PBEsol on HSE06 geometries run on gallium nitride (GaN), Ru dopant on a Ga site, charge -1, spin 2, about Cs symmetry, nucleus: Ga with 4 N at 1.90 to 1.96 Å, 3.24 Å from the atom with the most spin, mean of 2 alike (remark: the ground state is unsure) finished: C_Q(⁶⁹Ga) = -10.2 MHz, integrated spin magnetization in the atom's Voronoi volume = 0.012 electrons